Relaxed structures from a DFT study of the etch step (*Ge)2(*GeH)Ge• + PF5(g) → (*Ge)2(*GeH)GeF + PF4(g) (the dangling bond taking F from PF5) on Ge(100)-(2×1), with one H on each dimer atom

They can include metastable forms, forms that only their symmetry keeps from distorting, and reference structures, such as a clean host or a free molecule. Many lattices were held, and may come from another functional. Learned potentials proposed many of the starting structures, and made any amorphous part.

A slab (5 F, 56 Ge, 23 H and 1 P atoms, net moment 1 μB), relaxed in r2SCAN+rVV10 with the first 32 atoms held:
85
Lattice="11.3135 0 0 0 11.3135 0 0 0 27.5" pbc="T T F"
H 3.677 0.849 6.007
H 9.331 0.846 6
H 4.808 1.98 6.007
H 10.467 1.982 6
H 0.846 3.674 6
H 6.505 3.677 6.007
H 1.982 4.811 6
H 7.637 4.808 6.007
H 3.674 6.503 6
H 9.334 6.505 6.007
H 4.811 7.639 6
H 10.465 7.637 6.007
H 0.849 9.334 6.007
H 6.503 9.331 6
H 1.98 10.465 6.007
H 7.639 10.467 6
Ge 2.828 0 6.937
Ge 8.485 0 6.937
Ge 0 2.828 6.937
Ge 5.657 2.828 6.937
Ge 2.828 5.657 6.937
Ge 8.485 5.657 6.937
Ge 0 8.485 6.937
Ge 5.657 8.485 6.937
Ge 1.414 1.414 8.352
Ge 7.071 1.414 8.352
Ge 4.243 4.243 8.352
Ge 9.899 4.243 8.352
Ge 1.414 7.071 8.352
Ge 7.071 7.071 8.352
Ge 4.243 9.899 8.352
Ge 9.899 9.899 8.352
Ge 11.29 0.023 9.768
Ge 8.51 2.804 9.764
Ge 2.804 2.851 9.771
Ge 0.025 5.633 9.762
Ge 5.63 5.683 9.767
Ge 2.851 8.463 9.766
Ge 8.462 8.51 9.77
Ge 5.68 11.289 9.763
Ge 4.242 1.407 11.105
Ge 7.072 4.241 11.101
Ge 9.907 7.071 11.103
Ge 1.414 9.9 11.112
Ge 9.897 1.416 11.28
Ge 1.41 4.249 11.279
Ge 4.237 7.076 11.28
Ge 7.064 9.904 11.279
Ge 5.657 2.824 12.461
Ge 8.491 5.656 12.457
Ge 0.006 8.48 12.48
Ge 2.836 11.305 12.483
Ge 8.479 0.006 12.763
Ge 11.307 2.834 12.763
Ge 2.83 5.653 12.762
Ge 5.66 8.483 12.762
Ge 1.505 1.336 14.041
Ge 4.361 4.177 14.022
Ge 7.139 6.951 14.017
Ge 9.977 9.808 14.039
Ge 6.985 1.521 14.054
Ge 9.791 4.328 14.052
Ge 1.336 7.155 14.063
Ge 4.158 9.974 14.067
Ge 5.121 0.541 15.324
Ge 3.371 2.326 15.308
Ge 7.898 3.415 15.349
Ge 10.77 6.193 15.322
Ge 8.987 7.944 15.309
Ge 0.536 10.776 15.309
Ge 6.123 5.195 15.406
Ge 2.303 9.008 15.358
F 5.205 7.668 16.418
F 3.663 5.97 16.614
H 2.972 2.722 16.742
H 8.361 2.956 16.748
H 8.595 8.354 16.74
H 0.119 11.191 16.736
H 5.519 0.152 16.762
H 11.164 5.794 16.758
H 2.652 8.647 16.808
P 5.124 6.276 17.314
F 6.609 6.571 17.886
F 5.058 4.862 18.085
F 4.434 7.047 18.503

A slab (5 F, 56 Ge, 23 H and 1 P atoms, net moment 1 μB), relaxed in r2SCAN+rVV10 with the first 32 atoms held:
85
Lattice="11.3135 0 0 0 11.3135 0 0 0 27.5" pbc="T T F"
H 3.677 0.849 6.007
H 9.331 0.846 6
H 4.808 1.98 6.007
H 10.467 1.982 6
H 0.846 3.674 6
H 6.505 3.677 6.007
H 1.982 4.811 6
H 7.637 4.808 6.007
H 3.674 6.503 6
H 9.334 6.505 6.007
H 4.811 7.639 6
H 10.465 7.637 6.007
H 0.849 9.334 6.007
H 6.503 9.331 6
H 1.98 10.465 6.007
H 7.639 10.467 6
Ge 2.828 0 6.937
Ge 8.485 0 6.937
Ge 0 2.828 6.937
Ge 5.657 2.828 6.937
Ge 2.828 5.657 6.937
Ge 8.485 5.657 6.937
Ge 0 8.485 6.937
Ge 5.657 8.485 6.937
Ge 1.414 1.414 8.352
Ge 7.071 1.414 8.352
Ge 4.243 4.243 8.352
Ge 9.899 4.243 8.352
Ge 1.414 7.071 8.352
Ge 7.071 7.071 8.352
Ge 4.243 9.899 8.352
Ge 9.899 9.899 8.352
Ge 11.294 0.021 9.765
Ge 2.821 2.843 9.764
Ge 8.51 2.804 9.77
Ge 0.015 5.637 9.761
Ge 5.633 5.681 9.769
Ge 2.853 8.461 9.769
Ge 8.471 8.492 9.763
Ge 5.676 11.301 9.76
Ge 4.259 1.425 11.119
Ge 7.072 4.244 11.101
Ge 9.891 7.055 11.119
Ge 1.415 9.898 11.097
Ge 1.419 4.244 11.236
Ge 7.07 9.896 11.229
Ge 9.903 1.414 11.271
Ge 4.244 7.069 11.277
Ge 5.694 2.835 12.502
Ge 8.479 5.624 12.503
Ge 0.009 8.473 12.467
Ge 2.838 11.309 12.465
Ge 0.03 2.83 12.713
Ge 2.804 5.652 12.723
Ge 5.66 8.515 12.713
Ge 8.491 11.279 12.703
Ge 1.5 1.326 14.017
Ge 6.994 1.44 14.03
Ge 4.265 4.112 14.016
Ge 9.861 4.324 14.043
Ge 7.201 7.066 14.005
Ge 1.336 7.154 14.043
Ge 9.993 9.816 14.015
Ge 4.153 9.972 14.035
Ge 5.122 0.509 15.307
Ge 3.345 2.265 15.322
Ge 8.256 3.046 15.338
Ge 5.643 5.688 15.275
Ge 10.796 6.194 15.321
Ge 9.047 7.976 15.321
Ge 2.297 9.013 15.31
Ge 0.532 10.785 15.282
F 4.396 6.917 15.69
H 8.872 2.436 16.625
H 5.52 0.129 16.75
H 8.636 8.385 16.749
H 0.12 11.194 16.714
H 2.947 2.666 16.755
H 11.175 5.803 16.765
H 2.642 8.673 16.771
F 7.668 5.753 17.386
P 6.119 5.24 17.551
F 4.586 4.707 17.698
F 6.634 3.928 18.213
F 5.875 6.309 18.649

A slab (5 F, 56 Ge, 23 H and 1 P atoms, net moment 1 μB), relaxed in r2SCAN+rVV10 with the first 32 atoms held:
85
Lattice="11.3135 0 0 0 11.3135 0 0 0 27.5" pbc="T T F"
H 3.677 0.849 6.007
H 9.331 0.846 6
H 4.808 1.98 6.007
H 10.467 1.982 6
H 0.846 3.674 6
H 6.505 3.677 6.007
H 1.982 4.811 6
H 7.637 4.808 6.007
H 3.674 6.503 6
H 9.334 6.505 6.007
H 4.811 7.639 6
H 10.465 7.637 6.007
H 0.849 9.334 6.007
H 6.503 9.331 6
H 1.98 10.465 6.007
H 7.639 10.467 6
Ge 2.828 0 6.937
Ge 8.485 0 6.937
Ge 0 2.828 6.937
Ge 5.657 2.828 6.937
Ge 2.828 5.657 6.937
Ge 8.485 5.657 6.937
Ge 0 8.485 6.937
Ge 5.657 8.485 6.937
Ge 1.414 1.414 8.352
Ge 7.071 1.414 8.352
Ge 4.243 4.243 8.352
Ge 9.899 4.243 8.352
Ge 1.414 7.071 8.352
Ge 7.071 7.071 8.352
Ge 4.243 9.899 8.352
Ge 9.899 9.899 8.352
Ge 11.29 0.023 9.769
Ge 8.511 2.803 9.761
Ge 2.802 2.852 9.77
Ge 0.027 5.632 9.759
Ge 5.632 5.683 9.766
Ge 2.85 8.464 9.767
Ge 8.463 8.51 9.77
Ge 5.68 11.288 9.76
Ge 4.243 1.407 11.102
Ge 7.074 4.241 11.098
Ge 9.91 7.07 11.101
Ge 1.415 9.899 11.115
Ge 9.899 1.417 11.279
Ge 1.409 4.249 11.279
Ge 4.239 7.077 11.279
Ge 7.065 9.905 11.278
Ge 5.66 2.823 12.455
Ge 8.494 5.655 12.455
Ge 0.008 8.476 12.481
Ge 2.84 11.306 12.482
Ge 8.48 0.008 12.761
Ge 11.307 2.834 12.763
Ge 2.831 5.654 12.758
Ge 5.663 8.485 12.76
Ge 1.509 1.338 14.038
Ge 4.364 4.177 14.013
Ge 7.142 6.953 14.012
Ge 9.978 9.808 14.038
Ge 6.988 1.526 14.052
Ge 9.79 4.327 14.053
Ge 1.338 7.153 14.066
Ge 4.163 9.977 14.067
Ge 5.123 0.547 15.324
Ge 3.374 2.332 15.308
Ge 10.77 6.193 15.324
Ge 8.986 7.944 15.308
Ge 0.539 10.777 15.305
Ge 7.895 3.42 15.351
Ge 6.12 5.199 15.395
Ge 2.306 9.01 15.355
F 3.649 6.031 16.514
F 5.256 7.68 16.452
H 2.974 2.726 16.743
H 8.589 8.345 16.741
H 0.126 11.187 16.736
H 5.519 0.16 16.763
H 8.348 2.966 16.755
H 11.157 5.796 16.763
H 2.658 8.657 16.807
P 5.089 6.262 17.292
F 6.551 6.483 17.944
F 4.936 4.824 18.008
F 4.366 7.014 18.474

A slab (5 F, 56 Ge, 23 H and 1 P atoms, net moment 1 μB), relaxed in r2SCAN+rVV10 with the first 32 atoms held:
85
Lattice="11.3135 0 0 0 11.3135 0 0 0 27.5" pbc="T T F"
H 3.677 0.849 6.007
H 9.331 0.846 6
H 4.808 1.98 6.007
H 10.467 1.982 6
H 0.846 3.674 6
H 6.505 3.677 6.007
H 1.982 4.811 6
H 7.637 4.808 6.007
H 3.674 6.503 6
H 9.334 6.505 6.007
H 4.811 7.639 6
H 10.465 7.637 6.007
H 0.849 9.334 6.007
H 6.503 9.331 6
H 1.98 10.465 6.007
H 7.639 10.467 6
Ge 2.828 0 6.937
Ge 8.485 0 6.937
Ge 0 2.828 6.937
Ge 5.657 2.828 6.937
Ge 2.828 5.657 6.937
Ge 8.485 5.657 6.937
Ge 0 8.485 6.937
Ge 5.657 8.485 6.937
Ge 1.414 1.414 8.352
Ge 7.071 1.414 8.352
Ge 4.243 4.243 8.352
Ge 9.899 4.243 8.352
Ge 1.414 7.071 8.352
Ge 7.071 7.071 8.352
Ge 4.243 9.899 8.352
Ge 9.899 9.899 8.352
Ge 11.29 0.023 9.768
Ge 8.511 2.802 9.762
Ge 2.802 2.853 9.771
Ge 0.026 5.633 9.759
Ge 5.631 5.683 9.766
Ge 2.851 8.463 9.766
Ge 8.462 8.511 9.77
Ge 5.68 11.289 9.76
Ge 4.243 1.407 11.103
Ge 7.073 4.241 11.099
Ge 9.908 7.07 11.103
Ge 1.415 9.9 11.111
Ge 9.898 1.415 11.278
Ge 1.407 4.249 11.28
Ge 4.238 7.075 11.279
Ge 7.064 9.906 11.278
Ge 5.658 2.824 12.456
Ge 8.492 5.655 12.456
Ge 0.009 8.478 12.479
Ge 2.836 11.306 12.48
Ge 8.479 0.008 12.762
Ge 11.305 2.834 12.762
Ge 2.829 5.654 12.76
Ge 5.661 8.484 12.759
Ge 1.506 1.338 14.038
Ge 4.36 4.175 14.014
Ge 7.139 6.952 14.012
Ge 9.976 9.807 14.037
Ge 6.986 1.526 14.053
Ge 9.789 4.328 14.054
Ge 1.338 7.156 14.065
Ge 4.158 9.975 14.064
Ge 5.121 0.542 15.32
Ge 3.372 2.328 15.308
Ge 10.771 6.194 15.32
Ge 8.985 7.942 15.306
Ge 0.535 10.778 15.307
Ge 7.894 3.421 15.35
Ge 6.116 5.198 15.397
Ge 2.303 9.011 15.357
F 3.636 6.045 16.486
F 5.262 7.675 16.487
H 2.971 2.722 16.742
H 8.59 8.343 16.74
H 0.121 11.191 16.736
H 5.519 0.152 16.758
H 8.349 2.965 16.753
H 11.162 5.798 16.758
H 2.658 8.657 16.808
P 5.065 6.244 17.294
F 4.879 4.792 17.976
F 6.515 6.433 17.98
F 4.327 6.979 18.478

A slab (5 F, 56 Ge, 23 H and 1 P atoms, net moment 1 μB), relaxed in r2SCAN+rVV10 with the first 32 atoms held:
85
Lattice="11.3135 0 0 0 11.3135 0 0 0 27.5" pbc="T T F"
H 3.677 0.849 6.007
H 9.331 0.846 6
H 4.808 1.98 6.007
H 10.467 1.982 6
H 0.846 3.674 6
H 6.505 3.677 6.007
H 1.982 4.811 6
H 7.637 4.808 6.007
H 3.674 6.503 6
H 9.334 6.505 6.007
H 4.811 7.639 6
H 10.465 7.637 6.007
H 0.849 9.334 6.007
H 6.503 9.331 6
H 1.98 10.465 6.007
H 7.639 10.467 6
Ge 2.828 0 6.937
Ge 8.485 0 6.937
Ge 0 2.828 6.937
Ge 5.657 2.828 6.937
Ge 2.828 5.657 6.937
Ge 8.485 5.657 6.937
Ge 0 8.485 6.937
Ge 5.657 8.485 6.937
Ge 1.414 1.414 8.352
Ge 7.071 1.414 8.352
Ge 4.243 4.243 8.352
Ge 9.899 4.243 8.352
Ge 1.414 7.071 8.352
Ge 7.071 7.071 8.352
Ge 4.243 9.899 8.352
Ge 9.899 9.899 8.352
Ge 11.289 0.024 9.769
Ge 8.512 2.802 9.761
Ge 2.803 2.852 9.772
Ge 0.025 5.632 9.759
Ge 5.631 5.683 9.766
Ge 2.849 8.465 9.766
Ge 8.462 8.51 9.771
Ge 5.681 11.289 9.76
Ge 4.243 1.407 11.1
Ge 7.074 4.243 11.093
Ge 9.908 7.072 11.098
Ge 1.414 9.902 11.109
Ge 9.897 1.417 11.277
Ge 1.406 4.249 11.274
Ge 4.237 7.077 11.272
Ge 7.065 9.908 11.274
Ge 5.667 2.818 12.449
Ge 8.499 5.652 12.449
Ge 0.006 8.481 12.477
Ge 2.835 11.308 12.48
Ge 2.827 5.655 12.749
Ge 5.659 8.486 12.749
Ge 8.478 0.012 12.762
Ge 11.304 2.836 12.761
Ge 1.504 1.341 14.036
Ge 4.355 4.172 13.992
Ge 7.147 6.963 13.993
Ge 9.976 9.812 14.033
Ge 6.988 1.527 14.057
Ge 9.791 4.33 14.054
Ge 1.339 7.157 14.055
Ge 4.16 9.976 14.058
Ge 5.12 0.543 15.315
Ge 3.374 2.331 15.298
Ge 7.891 3.428 15.348
Ge 10.774 6.197 15.314
Ge 8.987 7.945 15.3
Ge 2.304 9.011 15.344
Ge 0.537 10.778 15.299
Ge 6.117 5.203 15.352
F 3.642 6.071 16.422
F 5.277 7.695 16.405
H 2.981 2.74 16.729
H 8.582 8.344 16.731
H 0.129 11.182 16.733
H 5.512 0.163 16.757
H 8.324 2.997 16.765
H 11.157 5.803 16.755
H 2.656 8.657 16.795
P 5.075 6.27 17.228
F 4.879 4.829 17.931
F 6.528 6.461 17.911
F 4.341 7.025 18.403
